Simulation summary

Q: What does HSE06 on r²SCAN geometries give for an O atom (bonded to 1 In and 3 Ga; 2.87 Å from the defect) at an O vacancy (charge 0; the missing O was bonded to 2 In and 2 Ga; nearest metals In at 2.0 Å, Ga at 2.0 Å, Ga at 2.4 Å, In at 2.9 Å and In at 3.4 Å) in a-In-Ga-O (cation ratio In:Ga = 1:1) (remark: such values missed their lab check; a learned potential made the glass)?
A: The ¹⁷O C_Q is 2.42 MHz.

Q: What does r2SCAN meta-GGA give for an O atom (bonded to 3 In and 1 Ga; 3.86 Å from the defect) at an O vacancy (charge +2; the missing O was bonded to 2 In and 1 Ga; nearest metals Ga at 2.1 Å, In at 2.5 Å, In at 2.7 Å, In at 3.1 Å and In at 3.2 Å) in a-In-Ga-O (cation ratio In:Ga = 3:1) (remark: such values missed their lab check; a learned potential made the glass; the sign means little, as η is near 1)?
A: The ¹⁷O C_Q is 2.58 MHz and the quadrupole asymmetry parameter η is 0.93.

Q: What does r2SCAN meta-GGA give for an O atom (bonded to 1 Ga and 2 Zn; 3.19 Å from the defect) at interstitial H (charge +1; as a hydroxyl; nearest metals Ga at 2.2 Å, Ga at 2.4 Å, Zn at 2.5 Å, Zn at 2.7 Å and Zn at 2.9 Å) in a-Ga-Zn-O (cation ratio Ga:Zn = 1:2) (remark: such values missed their lab check; a learned potential made the glass)?
A: The ¹⁷O C_Q is 4.08 MHz and the quadrupole asymmetry parameter η is 0.36.

Task: estimate the HSE06 on r²SCAN geometries result for an O atom (bonded to 2 Ga and 1 Zn at 1.87 to 2.01 Å) in a-Ga-Zn-O (cation ratio Ga:Zn = 1:1) (quenched sample no. 8, free of defects) (remark: such values missed their lab check; a learned potential made the glass).
Answer: ¹⁷O C_Q -3.15 MHz

Q: What does HSE06 on r²SCAN geometries give for an O atom (bonded to 2 In and 2 Zn; 3.69 Å from the defect) at interstitial H (charge +1; as a hydroxyl; nearest metals Zn at 2.4 Å, Zn at 2.5 Å, In at 2.6 Å, In at 2.7 Å and In at 2.7 Å) in a-In-Zn-O (cation ratio In:Zn = 1:3) (remark: such values missed their lab check; a learned potential made the glass)?
A: The ¹⁷O C_Q is 3.00 MHz.

Task: estimate the HSE06 on r²SCAN geometries result for an O atom (bonded to 1 Ga and 3 Zn at 1.87 to 2.05 Å) in a-Ga-Zn-O (cation ratio Ga:Zn = 2:1) (quenched sample no. 4, free of defects) (remark: such values missed their lab check; a learned potential made the glass; the sign means little, as η is near 1).
Answer: ¹⁷O C_Q -1.85 MHz

Q: What does r2SCAN meta-GGA give for an O atom (bonded to 3 Ga at 1.86 to 1.94 Å) in amorphous In-Ga-Zn-O (In:Ga:Zn = 1:3:2) (quenched sample no. 6, free of defects) (remark: such values missed their lab check; a learned potential made the glass)?
A: The ¹⁷O C_Q is 4.58 MHz and the quadrupole asymmetry parameter η is 0.52.

Task: estimate the HSE06 on r²SCAN geometries result for an O atom (of a hydroxyl; neighbours In at 2.12 Å (which has 6 O), In at 2.26 Å (6 O); H at 0.976 Å; 0.98 Å from the defect) at interstitial H (charge +1; as a hydroxyl; nearest metals Ga at 2.5 Å, In at 2.6 Å, In at 2.7 Å, In at 2.8 Å and In at 2.8 Å) in amorphous In-Ga-Zn oxide (In:Ga:Zn = 3:2:1) (remark: such values missed their lab check; a learned potential made the glass).
Answer: ¹⁷O C_Q -5.74 MHz and quadrupole asymmetry parameter η 0.37